At the harmonic transition-state theory on r2SCAN+rVV10//rev-vdW-DF2 level, N$_{2}$H$_{4}$* → 2 NH$_{2}$* on CH$_{2}$CHCH$_{2}$-precovered Rh(111) (2.0 CH$_{2}$CHCH$_{2}$/nm²) (A = 1.01 nm²) (remark: the same calculation in rev-vdW-DF2 missed its lab check on clean surfaces' barriers; any barrier to entering the layer is left out; the slab's lower magnetic state isn't used) shows a log10 of the reaction probability per collision from the gas (300 °C, if the layer doesn't block it) of 0.0.

According to transition-state theory on ωB97M-V//r2SCAN+rVV10, B2H6 adsorbed on Cl-terminated Si$_{0.5}$Ge$_{0.5}$(100)-(2×1) (one Cl per dimer atom) (supercell area of 1.22 nm²) (remark: not checked against measurements; one random arrangement of the alloy) has a log10 of the rate constant of molecular desorption in s⁻¹ (150 °C) of 12.8.

At the r2SCAN level, N occupying the oxygen site in amorphous 4:1:1 In-Ga-Zn oxide (original O-site coordination: 1 Ga + 3 In at 1.98, 2.11, 2.23 and 2.43 Å, respectively) (remark: a learned potential made the glass; not checked against measurements, and a related check on crystals missed; one site in one model) shows a reaction energy of filling the O vacancy (negative if favourable) (from ½N2, charge +2 when empty and -1 when filled, Fermi level at the conduction band minimum) of 1.70 eV.

According to HSE06, the Ti_W-V_S defect pair in a free-standing 2H-WS$_{2}$ monolayer (remark: depends on the cell's size; such values missed their lab check) has a transition level above valence band (+1/0) of -0.10 eV, a transition level below conduction band (+1/0) of 2.46 eV and a transition level relative to the vacuum level (+1/0) of -6.21 eV.

At the optB88-vdW//rev-vdW-DF2 level, CH2C(CH2)N adsorbed on Ni/Si-terminated NiSi(111) precovered with 13.0 Si per nm² (1.16 nm² cell) (remark: the same calculation in rev-vdW-DF2 missed its lab check on clean surfaces; the surface itself rearranges) shows a change in adsorption energy from the clean surface (positive if weaker) of 0.24 eV.

According to PBEsol, paired Rh and Al vacancies in rhodium aluminide (Pm$\bar{3}$m, cubic) (remark: not checked against measurements) has a binding energy (positive if they attract) (Al vacancy and Rh vacancy) of -0.22 eV.

According to r2SCAN, the Σ5 (310)[001] symmetric tilt coincidence-site-lattice boundary in CsCl-type NiAl with Ti occupying the Ni site (Ni substitutional site, 2.0 Å off the boundary plane, 1 solute/0.78 nm²) (remark: not checked against measurements) has a segregation energy from a substitutional site in bulk NiAl (negative if bound) of -0.64 eV.

According to transition-state theory on ωB97M-V//PBE0-D3(BJ) with Lindemann falloff, the gas-phase reaction SiBr3N(CH3)2 → CH3NCH2 + SiHBr3 (remark: this method missed its lab check on main-group rates) has a log10 of the rate constant in s⁻¹ (300 °C, in 100 Pa of N2) of -15.3.

At the r2SCAN-D4//ωB97X-D3(BJ) level, gaseous Ti(OiPr)4 (name: tetraisopropoxotitanium (TTIP)) (remark: not checked against measurements) shows a vertical ionization energy of 8.30 eV, an adiabatic ionization energy of 8.15 eV, an adiabatic electron affinity of 0.11 eV and an anion vertical detachment energy of 0.77 eV.

According to PBEsol + dilute-defect thermodynamics, iridium monosilicide (Pnma, orthorhombic) (Ir excess of 0.2 at.%) (remark: the same calculation in r2SCAN missed its lab check on diffusion in compounds; the perfect crystal would probably distort at 0 K; a lower path may exist; the crystal distorts easily, so it may depend on the cell; may not be converged with the cell's size) has an effective activation energy at 300 °C of diffusion by the Si interstitial, formation plus migration (along a) of 5.23 eV.

At the RPBE//rev-vdW-DF2 level, splitting of RuH(PF$_{2}$)$_{2}$* into co-products RuH(PF$_{2}$)* and PF$_{2}$* on the (0001) face of ruthenium (remark: an earlier saddle may be higher) shows an activation barrier from the adsorbed reactant of 0.41 eV.

According to transition-state theory on PBEsol, a single Ir adatom at a B step (with a triangular microfacet), with Ni in every second site of its edge, of Ir(111) (remark: the same calculation in r2SCAN+rVV10 missed its lab check on barriers; the adatom is metastable, as it's lower once it enters or rearranges the surface; the added element's arrangement is assumed; the prefactor is assumed, and may be tenfold off) has a rate per path of descending the step by exchange (25 °C) of 250000 s⁻¹, a rate per path of descending the step by exchange (100 °C) of 6.4e+06 s⁻¹, a rate per path of descending the step by exchange (250 °C) of 2.6e+08 s⁻¹ and a rate per path of descending the step by exchange (400 °C) of 2e+09 s⁻¹.

At the RPBE//rev-vdW-DF2 level, Zr2Zn (I4/mmm) (remark: not checked against measurements; has imaginary modes) shows a formation energy of -0.17 eV per atom.

At the PW6B95-D3(BJ)//ωB97X-D3(BJ) level, the gas-phase protolysis Si(CH3)3(N(CH3)2) + HI → SiI(CH3)3 + HN(CH3)2 shows a reaction enthalpy at 298 K of -43.5 kJ/mol.

According to RPBE on rescaled rev-vdW-DF2 geometries, As in place of one Si atom in the top plane of the Ru/Si-terminated CsCl-type RuSi(110) surface (remark: the same calculation in rev-vdW-DF2 missed its lab check on pure metals) has a substitution energy (As taken from gaseous AsH3 minus 3/2 H2, Si returned to solid Si) of -0.23 eV and a segregation energy (from the like site 4.2 Å deep, negative if this site is favored) of -1.33 eV.

According to scalar-relativistic r2SCAN, an isolated neutral N–Zn atom pair (energetically lowest electronic state obtained) has an energy of the next electron configuration found above the lowest (0.4 Å apart) of 0.36 eV, an energy of the next electron configuration found above the lowest (0.5 Å apart) of 0.88 eV, an energy of the next electron configuration found above the lowest (0.6 Å apart) of 0.23 eV, an energy of the next electron configuration found above the lowest (0.7 Å apart) of 0.28 eV, an energy of the next electron configuration found above the lowest (0.8 Å apart) of 0.49 eV and an energy of the next electron configuration found above the lowest (0.9 Å apart) of 0.38 eV.

At the ωB97M-V//ωB97X-D3(BJ) level, the gas-phase dissociative ionization e⁻ + Al(NMe2)2 → Al(NMe2) + NMe2⁺ + 2 e⁻ (remark: not checked against measurements; a ground state's spin is unsure; the ion is taken intact, though it has a lower isomer) shows a thermochemical threshold energy at 0 K of 10.62 eV.

According to TASK, an O vacancy near the interface of Si2N2O on Si(001) (2.8 Å into the amorphous Si2N2O from interface 2, at a site bonded to 2 Si) (remark: one site in one model; shallow levels aren't counted) has a stable charge across the gap of Si of 0.00 e.

According to PW6B95-D3(BJ)//ωB97X-D3(BJ), gaseous Rh(EtCp) (remark: the singlet is spin-contaminated, so the true gap may be twice this) has an energy of the singlet relative to the triplet of 24.5 kJ/mol.

At the HSE06 on r2SCAN geometries level, a Zn atom (bonded to 4 O; 3.88 Å from the defect) at interstitial H (charge -1; as a hydroxyl; nearest metals In at 2.5 Å, In at 2.7 Å, Zn at 2.8 Å, In at 2.8 Å and In at 3.1 Å) in InGaZnO$_{4}$ in a low-density amorphous state at 5.24 g/cm³ (remark: such values missed their lab check; a learned potential made the glass; metals trap two of the electrons, and in HSE06 such forms are almost never as stable as charge +1; includes a lasting rearrangement of the glass) shows a quadrupole coupling C_Q of ⁶⁷Zn of -30.5 MHz.

According to rev-vdW-DF2//r2SCAN+rVV10, tetraisopropoxohafnium adsorbed on a full inhibitor layer of acetic acid (bound by AcOH + NH2* → C2H3O2* + NH3; 4.3 per nm²), less one molecule per cell, on amorphous Si$_{3}$N$_{4}$ surface with 4.3 NH$_{2}$ nm⁻² and 4.3 NH nm⁻² (supercell area of 1.16 nm²) (remark: not checked against measurements; crowded by its periodic images; one patch of a glass that a learned potential made; the slab has a lower form) has a molecular adsorption energy (negative if bound) of -1.12 eV.

At the CCSD(T)//ωB97X-D3(BJ) level, the gas-phase dissociative electron attachment e⁻ + SiMe3(O2CH) → SiMe2(O2CH) + CH3⁻ (remark: not checked against measurements) shows a thermochemical threshold energy at 0 K of 3.89 eV.

At the HSE06-D3(BJ)//r2SCAN+rVV10 with a ωB97M-V cluster correction level, the etch step (*O)3Si(OH) + HF(g) + HF(g) → (*O)2SiF(OH) + *OH + HF(g) (HF breaking the Si-O back bond, with a second HF as the proton's relay) on a-SiO$_{2}$ slab carrying 1.4 free OH per nm² of surface (scission of the 1.66 Å bond at the Si with starting Si-O bonds of 1.62, 1.64, 1.64 and 1.66 Å, in-plane cell area 1.45 nm²) (remark: not checked against measurements; one patch of a glass that a learned potential made; one site of one small amorphous model; the surface is metastable, as it has a lower form) shows a co-adsorption energy of both molecules before reaction (negative if bound) of -1.20 eV.

According to TASK on r2SCAN+rVV10 geometries, a short-circuited Al(001)/PbZr$_{0.5}$Ti$_{0.5}$O$_{3}$(001)/Al(001) capacitor with a tetragonal P4mm film (17 cation planes thick, ending in (Zr,Ti)O2, ordered alloy, fcc Al strained to fit the film, abrupt single-domain model) (remark: not checked against measurements; carriers spilled into the film in r2SCAN+rVV10, so barriers and fields reflect a pinned band edge, not the interface) has an out-of-plane electric field in the film (negative if it opposes the polarization) of 3.3 MV/cm.